## Fe2PtNi in Pmmm, on the lattice of Ru2PtNi
r2SCAN results
density of states within about 0.2 eV of the Fermi level: 0.644 states/eV per atom
mean Fermi velocity: 4.530 10⁵ m/s
spin polarisation near the Fermi level: -56.29 %
largest spin moment on one atom: 3.135 μB

## MoSe$_2$ (molybdenum(IV) selenide), two-dimensional (2D) nanosheet, in-plane strain: +1%, biaxial
CHGNet 0.3.0 (machine-learned potential) results
energy relative to the unstrained cell: 2.131 meV/atom
mean in-plane stress, positive in tension: 1.062 N/m

## BaPbN2C2S2Cl2 in Pm, -2.4% uniaxial strain along [010]
WC results
mean electron effective mass: 0.84 m_e

## Hg$_4$P$_4$PbSi in Amm2, no. 38, at a pressure of 2 GPa
PBEsol results
density: 9.232 g/cm³
mean distance to the nearest neighbour: 2.472 Å
shortest distance from P to its first shell of neighbours: 2.170 Å
longest distance from P to its first shell of neighbours: 2.170 Å
change in volume: -9.870 %

## MoReS$_3$Te in P3m1, no. 156
PBE results
density of states within about 0.2 eV of the Fermi level: 0.505 states/eV per atom
largest spin moment on one atom: 0.000 μB
spin polarisation near the Fermi level: 10.82 %

## N$_4$Nb$_2$TaZr in Pmm2, no. 25, (001) biaxial strain, ε = -1.2%
PBEsol results
lattice constant a: 2.965 Å
lattice constant b: 5.438 Å
lattice constant c: 5.241 Å
density: 10.10 g/cm³
mean distance to the nearest neighbour: 2.183 Å
shortest distance from Ta to its first shell of neighbours: 2.184 Å

## Se$_2$Te$_2$TiW in P$\bar{6}$m2, no. 187
r²SCAN+D3(BJ) results
volume: 23.6 Å³/atom

## ordered W$_{0.5}$Mo$_{0.5}$S$_2$, two-dimensional (2D) nanosheet
PET-OMat-S+D3(BJ) (machine-learned potential) results
remark: without LO-TO splitting
highest zone-center phonon frequency: 455 cm-1

## GeLi$_8$O$_6$ in R$\bar{3}$, no. 148
SevenNet-0+D3(BJ) (machine-learned potential) results
formation energy: -2.02 eV/atom

## CsPt$_3$RbS$_4$ in Cmcm, no. 63
r2SCAN results
formation energy: -0.88 eV/atom

## Ba$_2$CrNiO$_6$ in P4/mmm, no. 123
LDA+U results
density of states within about 0.2 eV of the Fermi level: 0.418 states/eV per atom
spin polarisation near the Fermi level: -13.94 %
largest spin moment on one atom: 0.761 μB

## BiSbTl$_2$ in P$\bar{4}$m2, no. 115, same cell size and shape as In$_2$SbBi
rev-vdW-DF2 results
calculated band gap: 0.00 eV